Calculated properties

LAK predicts that Zr2As in I4/mmm (+2% uniaxial strain along [001], other dimensions held) has a density of states within about 0.2 eV of the Fermi energy of 0.547 states/eV per atom.